compound  symmetry  functional  C11 [GPa]  C12 [GPa]  C13 [GPa]  C33 [GPa]  C44 [GPa]  C15 [GPa]
SrPdWO6  No. 149  DFT-r2SCAN  208  106  66.0  106  40.4  -13.6